Computed values

MnFePd2 in I4/mmm, constrained to the TiFePd2 lattice by PBEsol+DMFT -> maximum dynamically screened moment of a d shell in the paramagnetic state 3.913 Bohr magnetons, largest instantaneous d-electron local moment 4.008 Bohr magnetons